Q: What does r2SCAN+rVV10//rev-vdW-DF2 give for the reaction AlClF* → AlF* + Cl* on Al/Ir-terminated IrAl(110) (remark: the same calculation in rev-vdW-DF2 missed its lab check)?
A: The Ea from the adsorbed reactant is 0.41 eV.

Task: estimate the RPBE result for a single Ir atom adsorbed on the Cu(110) surface at a biaxial tensile strain of 1.5% (remark: the same calculation in r2SCAN+rVV10 missed its lab check on metal adatoms; the adatom is metastable, as it's lower once it enters or rearranges the surface).
Answer: adatom adsorption energy, E_ads = E(slab+atom) − E(slab) − E(atom) -4.781 eV